{"formula": "Mo₂Nb₃Ru", "sg": "P4/mmm, tetragonal", "xc": "r2SCAN meta-GGA", "net spin moment [Bohr magnetons per atom]": 0.00}
{"formula": "Cu3MnTe4", "sg": "P-43m", "xc": "r2SCAN+rVV10", "net spin moment [Bohr magnetons per atom]": 0.00}
{"formula": "ordered Zr₀.₈₇₅Ti₀.₁₂₅OSe", "sg": "R3, rhombohedral", "xc": "r2SCANh", "net spin moment [Bohr magnetons per atom]": 0.00}
{"formula": "BLaPtRh₃", "sg": "P6/mmm, hexagonal", "xc": "r2SCAN meta-GGA", "net spin moment [Bohr magnetons per atom]": 0.00}
{"formula": "PtGa26As27", "sg": "F-43m", "xc": "r2SCAN meta-GGA", "net spin moment [Bohr magnetons per atom]": 0.00}
{"formula": "Ag₃Ca₃F₁₈La₂Ti", "sg": "P1, triclinic", "xc": "PBE0", "net spin moment [Bohr magnetons per atom]": 0.04}
{"formula": "CaIr₄La₈", "sg": "I4/m, tetragonal", "xc": "r2SCAN meta-GGA", "net spin moment [Bohr magnetons per atom]": 0.00}
{"formula": "BiTe₃Y", "sg": "R3̄m, rhombohedral", "xc": "r2SCAN+rVV10", "net spin moment [Bohr magnetons per atom]": 0.00}